Simulation summary

At the DFT (r2SCAN) level, an O atom (bonded to 1 In, 1 Ga and 2 Zn; 3.02 Å from the defect) at interstitial H (charge -1; as H on metal; nearest metals Zn at 1.6 Å, Ga at 2.0 Å, Zn at 2.2 Å, Zn at 2.8 Å and Ga at 2.9 Å) in melt-quenched amorphous InGaZnO$_{4}$ (quench rate 3 K/ps) (remark: such values missed their lab check; a learned potential made the glass; usually not the lowest form at this charge) shows a NQCC C_Q for ¹⁷O of 1.64 MHz and an EFG asymmetry parameter η of 0.84.